compound & space group & method & unit-cell edge length a [Å] & unit-cell parameter c [Å] \\
\hline
Zr$_4$IrPt & P4/mcc, no. 124 & DFT (r2SCAN) & 6.581 & 5.609 \\
SrMgPdSi$_2$ & I$\bar{4}$m2, no. 119 & DFT (r2SCAN) & 4.270 & 10.85 \\